DFT results

- RbHf3N4 [R-3m, #166]: DFT (r2SCAN) calculated density 10.26 g/cm³, formation energy ΔEcp relative to the most competing phases 30 meV atom⁻¹, cohesive energy per atom 6.49 eV atom⁻¹, electronic density of states at the Fermi level N(EF) 0.15 per eV per atom
- La2WMoO6 [P21/c, #14], neutral V_Mo defect, Mo-rich: r2SCAN+U formation energy 0.60 eV
- BaLu2Se4 [Pnma, #62]: hybrid DFT (HSE06) calculated bandgap 2.08 eV
- Cd2Zn5Cl12 [Cm]: r2SCAN+rVV10 cell volume per atom 24.7 A^3/atom
- CsBaMgF5 [P4/nmm, #129]: r2SCAN+rVV10 cell volume per atom 16.0 A^3/atom
- KTaSe2 [P63/mmc, #194]: DD-r2SCANH with spin-orbit coupling energy by which the lowest direct gap exceeds the band gap with the DD-r2SCANH functional 0.08 eV
- V17S32 [P1, #1]: DFT (r2SCAN) E_f -1.06 eV atom⁻¹
- Ca2Ta4C5 [P-3m1, #164], He_i defect: DFT (r2SCAN) (remark: in a cell of 33 atoms) binding energy for single-He insertion -1.26 eV, change in cell volume induced by one extra helium atom 5.9 Å^3
- Li2MgSnSe4 [P21, #4]: r2SCAN+rVV10 shear modulus 13 GPa, E-modulus 36 GPa
- BaSr4Sc10Zr10Sb10S5 [I4/m, #87]: DFT (r2SCAN) net spin moment 0.00 μB/atom
- ZrTiBCAs [P-3m1, #164]: DFT (r2SCAN) E_f -0.80 eV atom⁻¹
- Ta2NbCo3Si3 [Imm2, #44], (130) slab, no spin: DFT (r2SCAN) γ_surf 3.05 J/m2
- HgCd2F6 [Immm, #71]: DD-RSH-CAM with spin-orbit coupling calculated bandgap 6.74 eV
- Rb5Li4CuMg2Zn3TeS9 [P1, #1]: DD-r2SCANH with spin-orbit coupling calculated bandgap 4.12 eV
- monoclinic double perovskite Sr2CaMoO6, (100) slab: r2SCAN+rVV10 γ_surf 1.25 J/m2
- Bi4Mo2O11(O2) [P1, #1]: r2SCAN+rVV10 net spin moment 0.00 μB/atom